* GdScO2 in R-3m: HSE06 energy of formation -3.0 eV per atom
* MgTaN2 in R-3m: BEEF-vdW lowest optical phonon at the zone centre (negative if imaginary) 202.5 cm⁻¹
* CuNb2Sb3 in P-4m2: LDA (remark: without LO-TO splitting) top optical phonon 236 cm⁻¹
* V4MoAl in P4/mmm: r2SCAN (remark: without LO-TO splitting) top optical phonon 350 cm⁻¹
* RuRhAl2 in P4/mmm: rSCAN density of states within about 0.2 eV of the Fermi level 0.356 states/eV per atom, mean Fermi velocity 6.501 10⁵ m/s
* Pd8B3C in P422: vdW-DF2 calculated band gap 0.0 eV
* ε-TaN in P-62m: PET-OMat-S (machine-learned potential) energy of formation -1.2 eV per atom [measured: TaN (hexagonal): formation enthalpy -1.3 eV/atom (298 K)]
* HfFeIrTl in F-43m: MACE-MPA-0 (machine-learned potential) shear modulus (Hill average) 56.54 GPa, Young's modulus (Hill average) 151.8 GPa, elastic constant C11 192.4 GPa, elastic constant C12 145.1 GPa, elastic constant C44 99.86 GPa, Poisson's ratio (Hill average) 0.343
* TiSi3C4 in P3m1, 7.5 GPa: DD-RSH-CAM calculated band gap 1.7 eV
* Mg2CdO3 in Immm: HSE06 calculated band gap 3.3 eV
* Mg2HgN2 in C2/m: HSE06 bulk modulus 84 GPa
* SrGa4O7 in C2/c, uniaxial [010] strain of -0.75%: LDA calculated smallest direct gap 2.531 eV